Calculated properties

According to DFT-r2SCAN, Ce₂Te₇O₁₇Br₂ [P2/c, monoclinic] has a hole effective mass along the b axis of 0.75 m0 and a hole effective mass along a of 2.7 m0.

At the DFT-r2SCAN level, ZnHfO₃ [R3̄c, rhombohedral] shows a mh* (ab plane) of 1.0 m0 and a hole mass parallel to the c-axis of 4.3 m0.

According to r²SCAN+rVV10, GaSbTe₃ [P2₁/m, monoclinic] has a hole effective mass along the b axis of 0.28 m0, a m* of holes at 10° from the a-axis of 0.69 m0 and a hole effective mass at 10° from the normal to the ab plane of 2.0 m0.

At the DFT-r2SCAN level, CsNa(NH₂)₂ [P3₂21, trigonal] shows a mh* (ab plane) of 27 m0 and a hole mass parallel to the c-axis of 15 m0.